Computed values

crystal & symmetry & system & theory & remark & result \\
\hline
SnAg$_{4}$Pd & C2/m & (010) facet, 8.5 Å film & optB88-vdW & - & DOS near E$_{F}$ (about ±0.2 eV) 0.297 states/eV per atom \\
Ag3AuSe2 & R32 & Cd substituting for Au, 1 in 4 & PET-MAD-S 1.6 (machine-learned potential) & - & energy of substitution -0.2 eV \\
Sn$_{3}$Ge$_{2}$Si$_{3}$ & P3m1 & neutral Si-on-Sn antisite defect (site 2 of 3), 32-atom cell, from the pure elements & r²SCAN+SOC & doubtful: it includes the strain energy of another functional's geometry & E$_{f}$ -0.1 eV \\
TiHfGe & P4/nmm & neutral Hf vacancy defect, 24-atom cell & HSE06 & - & DOS near E$_{F}$ (about ±0.4 eV) 0.655 states/eV per atom \\
MgGaAlO4 & C2/m & Sn substituting for Ga, 1 in 6 & r²SCAN+D3(BJ)-ATM & doubtful: the moment doesn't fit the electron count, so bands are partly filled on this k-mesh & net spin magnetization integrated over the cell 0.778 Bohr magnetons; maximum local spin moment 0.155 Bohr magnetons \\
GaInSe$_{3}$ & Cmc2$_{1}$ & 2D sheet, 1 layer & r²SCAN+rVV10 & - & cleaving energy 0.3 J m⁻² \\
B$_{2}$CV$_{6}$ & R$\bar{3}$ & - & PET-MAD-S 1.6 (machine-learned potential) & - & Hill-averaged shear modulus G$_{H}$ 99.40 GPa; Young's modulus (Voigt–Reuss–Hill average) 253.9 GPa; ω$_{max}$(Γ) of the simulation cell 683.3 1/cm; Poisson's ratio (Voigt–Reuss–Hill average) 0.277; longitudinal sound velocity v$_{l}$ (polycrystalline) 7.582 km/s; speed of sound (shear waves, polycrystal) 4.212 km/s \\
In$_{12}$ScSr$_{3}$ & P4/mmm & neutral Sc-on-Sr antisite defect (site 2 of 2), 32-atom cell & LDA & - & DOS near E$_{F}$ (about ±0.4 eV) 0.540 states/eV per atom \\
ZnCd$_{4}$S$_{4}$Se & Imm2 & (010) facet, 4.1 Å film & HSE06 & - & calculated E$_{gap}$ 2.9 eV \\
Ag$_{3}$MnS$_{4}$ & I$\bar{4}$2m & (100) facet, 5.6 Å film & PBEsol & - & calculated E$_{gap}$ 0.0 eV \\
YLa$_{5}$P$_{2}$S$_{4}$ & P1 & - & N12 & - & DOS near E$_{F}$ (about ±0.4 eV) 0.594 states/eV per atom \\
Pt$_{2}$Fe$_{4}$Pd & Cm & - & r²SCAN & doubtful: it includes the strain energy of another functional's geometry & formation energy per atom -0.2 eV/atom \\